Computed values

compound, case, method, remark, result
the gas-phase reaction Ir(iPr-amd)(CO)2 + H2 → IrH(CO)2 + HiPr-amd, "iPr-amd: N,N'-diisopropylacetamidinato", PBE0-D3(BJ), not checked against measurements; the saddle lies below the separated products; oxidative addition wasn't searched, "activation enthalpy at 298 K (one step, from separated reactants) 87.2 kJ/mol; activation entropy at 298 K and 1 bar (one step, from separated reactants) -137 J/(mol K)"
an isolated pair of neutral Xe and Tl atoms, "lowest electronic state found, head-on collision, by centre-of-mass energy", scalar-relativistic MP2, "not checked against measurements; lacks spin-orbit coupling, which matters here", distance of closest approach (at 1 eV) 2.677 Å; distance of closest approach (at 3 eV) 2.363 Å; distance of closest approach (at 10 eV) 1.993 Å; distance of closest approach (at 30 eV) 1.661 Å; distance of closest approach (at 100 eV) 1.327 Å
rutile TiO₂ with 1 Ti replaced by B and 1 O by F in a supercell of 8 formula units, "space group P1, lowest-energy configuration sampled, fully relaxed at zero pressure, a ≤ b in the parent rutile frame", PBEsol, not checked against measurements; undoped rutile TiO2 comes out much too soft; includes local shifts around the defects, mean polar displacement of Ti along a 0.011 Å; mean polar displacement of Ti along b 0.018 Å; mean polar displacement of Ti along c 0.067 Å
Ru(0001)-(2×2) with 0.25 ML of O in hcp sites, "O atom (bonded to 3 Ru of the surface) of adsorbed atomic O, θ = 0.99 nm⁻²", r2SCAN ΔSCF on r2SCAN+rVV10 geometries, a bond of the surface opens, "core-level O 1s binding energy (from the Fermi level, calibrated to one measured line) 530.05 eV"
amorphous InGaZnO₄ with 6.9×10¹⁴ OH/cm², "reaction O-SiH2(NEt2)* + H2O → O-SiH2(OH)* + HNEt2 (co-reactant's ligand exchange; following O-H* + SiH2(NEt2)2 → O-SiH2(NEt2)* + HNEt2; the grafted Si is bonded to one O of the surface), 1.16 nm² simulation cell", rev-vdW-DF2//r2SCAN+rVV10, r2SCAN+rVV10 missed its lab check on barriers; a lower path may exist; one patch of a glass that a learned potential made, "activation barrier (from the adsorbed state) 0.67 eV; transition-state energy (relative to the separated reactants) -0.09 eV; reverse barrier (from the adsorbed products) 0.91 eV; overall barrier (largest rise from any state to a later one, desorption included) 0.68 eV"
gas-phase oxidative insertion of Ir(Me-amd)(CO)₂ into SiH₄ to form IrH(Me-amd)(SiH₃)(CO)₂, "Me-amd: N,N'-dimethylacetamidinate", ωB97M-V//ωB97X-D3(BJ), this method missed its lab check on activation energies, "activation enthalpy at 298 K (from separated reactants, singlet path) 41.2 kJ/mol"
bare Ru(0001) versus amorphous SiO2 with 4.1 OH per nm², "initial uptake of tricarbonyl(trimethylenemethane)ruthenium after the inhibitor N,N-dimethylaniline (100 Pa; a layer with a one-molecule gap in each cell wherever it stays), precursor at 10 Pa", transition-state theory on optB88-vdW//r2SCAN+rVV10 (no better than guessing on published processes), "r2SCAN+rVV10 missed its lab check on sticking probabilities; first steps on ideal surfaces, not a film's selectivity; one patch of a glass that a learned potential made; the limits are for a further step that takes 1 s or no time; the reference surface relaxed to a lower form; the slab has a lower form; this approach missed its lab check on selectivity; uptake on Ru(0001) may be too high", lower limit of log10 of the uptake rate on Ru(0001) over that on SiO2 (250 °C) 4.7; lower limit of log10 of the uptake rate on Ru(0001) over that on SiO2 (350 °C) 4.8; upper limit of log10 of the uptake rate on Ru(0001) over that on SiO2 (250 °C) 6.9; upper limit of log10 of the uptake rate on Ru(0001) over that on SiO2 (350 °C) 8.7
interfacial O vacancy in the SiO₂/Si(001) model 2, "5.0 Å into the amorphous SiO2 from interface 1, total charge 0, reaction: Si-Si + H2O → Si-OH + H-Si", r2SCAN + harmonic transition-state theory, "one path at one site in one model; may include a change elsewhere in the stack; only H's modes are counted, with one too many at the saddle; no tunnelling; not checked against measurements", "kinetic isotope effect on the forward rate, hydrogen over deuterium (at 125 °C) 1.9; kinetic isotope effect on the forward rate, hydrogen over deuterium (at 400 °C) 1.4; kinetic isotope effect on the reverse rate, hydrogen over deuterium (at 125 °C) 1.0; kinetic isotope effect on the reverse rate, hydrogen over deuterium (at 400 °C) 1.0"